First-principles data

LaScPd₆ in P4/mmm, no. 123 was studied in HISS, where its density of states within about 0.4 eV of the Fermi level equals 0.216 states/eV per atom.